Calculated properties

## MgZn3Se4 (P-43m), K incorporated on the Mg sublattice, an ordered alloy
HSE06 hybrid DFT results
nearest-neighbour K–Se distance, charge state +1: 2.94 Å
distance of the K atom from the lattice site, charge +1: 1.27 Å
nearest-neighbour K–Se distance, charge state -1: 2.86 Å
distance of the K atom from the lattice site, charge -1: 0.09 Å

## Sn(NMe2)4 adsorbed on bare bixbyite Y2O3(111), coverage 0.52 per nm², intact
r2SCAN+rVV10 results
Bader net charge on the adsorbed molecule or its fragments: -0.18 e
vacuum-level change caused by the adsorbate: -0.11 eV

## amorphous SiO2 with a surface OH density of 4.1 nm⁻², Cl atom (in ClOP; bonded to P) of the adsorbed product of the step O-H* + O-POCl2* → (O)2POCl* + HCl (earlier: POCl3 binds at O-H and loses Cl as HCl), coverage 0.69 per nm²
r2SCAN ΔSCF on r2SCAN+rVV10 geometries results
remark: not checked against measurements; one small patch, and a learned potential made the glass; the surface is metastable, as it has a lower form; the product may have lower forms
Cl 2p3/2 binding energy minus that of Cl bonded to P in gaseous POCl3: -0.59 eV
initial-state contribution to the chlorine 2p3/2 chemical shift from chlorine bonded to phosphorus in POCl3 vapour: -0.13 eV
final-state contribution to the Cl 2p3/2 core-level shift relative to Cl bonded to P in gas-phase POCl3: -0.46 eV

## wet-chemical oxidation of the Ga-As bond in GaAs (Ga(OH)2(H2O)-AsH2 cluster) by aqueous H2O2 containing H3O⁺, 3 further explicit waters, etchant at 1 mol/L, its parts already together, multistep oxidation
ωB97M-V/SMD//B3LYP-D4 results
remark: this method missed its lab check; includes the metal's uptake of water; the metal may hold too few waters
Eel(TS1) − Eel(separated reactants) for Ga–O bond formation with H transfer: -55.2 kJ mol⁻¹
ΔEel of the intermediate vs. separated reactants (scissile bond intact, new non-aqua ligand on the metal): -94.2 kJ mol⁻¹

## reaction Ni(iPr-amd)2* → Ni(iPr-amd)* + iPr-amd* on Al-terminated NiAl(100), iPr-amd: N,N'-diisopropylacetamidinate
harmonic transition-state theory on RPBE//rev-vdW-DF2 results
remark: an adsorbed state has a lower form, perhaps behind a barrier; the path may rise further; only an estimate, as no saddle converged; the reactant is unbound in this method, so this means little
log10 k_fwd (s⁻¹) at 200 °C: 8.7
log10 k_fwd (s⁻¹) at 300 °C: 9.3
log10 k_fwd (s⁻¹) at 400 °C: 9.7

## amorphous In-Ga-Zn oxide (In:Ga:Zn = 2:3:1), O atom (bonded to 4 In; 3.87 Å from the defect) at an O vacancy (charge +2; the missing O was bonded to 2 In, 1 Ga and 1 Zn; nearest metals In at 2.0 Å, Zn at 2.0 Å, In at 2.4 Å, Ga at 2.6 Å and Ga at 3.6 Å)
HSE06 on r2SCAN geometries results
remark: such values missed their lab check; a learned potential made the glass; the sign means little, as η is near 1
C_Q(¹⁷O): -1.92 MHz

## GaN (gallium nitride), Be interstitial defect adjacent to B incorporated on the Ga sublattice, charge +2, Cs symmetry, local vibrational mode: the 3rd highest of 13
PBEsol at r2SCAN's lattice results
harmonic vibrational frequency: 828 cm⁻¹

## monoclinic zirconia (P21/c), La incorporated on the Zr sublattice adjacent to Al incorporated on the Zr sublattice, charge -1, spin 1/2, about C1 symmetry, nucleus: Al with 6 O at 1.86 to 2.16 Å, part of the defect, 1.88 Å from the atom with the most spin
PBEsol on HSE06 geometries results
remark: this charge is never the stable one; the isotropic part lacks core polarization
isotropic ²⁷Al HFCC: -11.1 MHz
axial part b of the aluminum-27 hyperfine interaction (A∥ = A_iso + 2b): 0.82 MHz

## bare Si0.5Ge0.5(100), with buckled dimers (p(2×2)), Cl atom (in Cl5Si2; bonded to Si; Cl-Si 2.07 Å; one of 4 alike) of reacted Si2Cl6 (split into Cl5Si2 (on Ge) and Cl (on Si)), coverage 0.82 per nm²
r2SCAN+rVV10 results
remark: one random arrangement of the alloy; other products may be lower
vertical distance above the highest heavy atom of the adsorbate-free surface: 1.4 Å

## polar orthorhombic (Pca21) Hf0.5Zr0.5O2 with Sc on 12.5% of the cation sites and W on 6.25% of the cation sites, stress-free, one quasi-random Hf13Zr13Sc4W2O64 cell, uniform polarization reversal with the polar and spacer layers swapping roles
GGA-PBEsol results
remark: not checked against measurements
energy of the polarization-reversed state with respect to the starting state, for a fixed dopant arrangement: -0.8 meV per formula unit
Ps along c (ΔP/2): 49.7 μC cm⁻²

## α-In2Se3-type monolayer of AlInTe3 (Te-Al-Te-In-Te from the bottom), the polar form is the one with its fourfold metal below, in a form with sixfold metals and the middle anion off-centre, on the polar form's lattice
DFT-LDA results
remark: not checked against measurements; the gap closes away from the polar form, so it's sensitive to the k-mesh
energy relative to the polar phase: -0.80 meV per 5-atom cell

## bixbyite In2O3 (Ia-3), Be on In's site, charge 0, spin 1/2, on the In site with 6 O at a mean 2.19 Å, about C1 symmetry, nucleus: O with 4 In at 2.16 to 2.28 Å, 2.62 Å from the atom with the most spin
PBEsol on HSE06 geometries results
remark: a lower, rearranged state exists
Fermi contact hyperfine coupling a_iso of ¹⁷O: -9.94 MHz
¹⁷O anisotropic hfi parameter (A∥ − a)/2: -24.5 MHz
oxygen-17 quadrupole coupling constant (QCC): -1.75 MHz
spin density integrated over the atom's Voronoi cell: 0.153 electrons

## perovskite cell of 8 SrZrO3 units with co-substitution of 1 Zr by Sc and 1 O by F, lowest arrangement found, stress-free, space group P1, pseudocubic axes a ≤ b ≤ c
r2SCAN+rVV10 results
remark: not checked against measurements; includes local shifts around the defects
site-averaged Zr polar displacement δa: 0.002 Å
mean polar displacement Δ_Zr along b: 0.005 Å
site-averaged Zr polar displacement δc: 0.022 Å

## pristine Si(001)(2×1), band of the antisymmetric Si-C stretch of C bonded to four Si (the higher in wavenumber of 2 such; one mode per cell) at the reacting site after the step Si2H6(g) → Si2H5* + H* (at the two atoms of one dimer (bare Si and bare C)), 2.4 nm² cell
r2SCAN+rVV10 results
remark: the product may have lower forms
mean bond distance of the stretching bonds: 1.950 Å
longitudinal Cartesian force constant between the bonded atoms: 7.8 eV/Å²

## the reaction Al(CH3)2Cl* → Al(CH3)2* + Cl* on Al/Rh-terminated RhAl(110) precovered with 15.8 Rh per nm², 1.01 nm² cell
optB88-vdW//rev-vdW-DF2 results
remark: the same calculation in rev-vdW-DF2 missed its lab check on clean surfaces' barriers
transition-state energy relative to the gas-phase reactant: -2.16 eV
ETS(covered) − ETS(clean), both relative to the gas phase: -0.71 eV

## otherwise H-terminated Ge(001)-(2×1), reaction SnH2* → Sn* + H2(g) (elimination from an adsorbed fragment; the group's H leaves with one of its own H atoms) bridging neighbouring atoms of two dimers in one row (Ge and Ge), 2.56 nm² cell
r2SCAN+rVV10 results
E_ZPE(TS) − E_ZPE(initial state): -0.09 eV
ZPE correction to the reaction energy, with separated products as the final state: -0.07 eV